Computed values

HSE06 run on MoGeAs in #8 finished: formation enthalpy = -0.22 eV per atom
SCAN run on KBa2CrMo2O9 in #164 finished: net spin moment = 0.07 Bohr magnetons per atom
r2SCAN run on Sc3ZrTiN5 in #160 finished: ΔR between polarizations at 555 nm = 3 points
r²SCANh run on Ga4GeSe4 in #82 finished: average volume per atom = 24.4 Å³ per atom
r2SCAN run on NbFeRuAl in P4/nmm finished: bulk modulus = 236 GPa
r2SCAN run on Na3AgGaVO4 in R3m finished: mass density = 4.91 g/cc, E_hull (compound itself excluded from the hull) = 130 meV atom⁻¹, cohesive energy per atom = 4.24 eV per atom, electronic density of states at the Fermi level N(E_F) = 0.15 per eV per atom
HSE06+D3 run on zinc-blende GaAs in F-43m finished: high-frequency dielectric constant = 10.50, minimum optical phonon frequency at q = 0 = 280 1/cm, ω_max(Γ) with LO–TO splitting = 303 1/cm [expt.: electronic permittivity = 10.92]
r2SCAN run on (310)-oriented Sc3GaC surface in #221 finished: γ_surf = 1.91 J m⁻²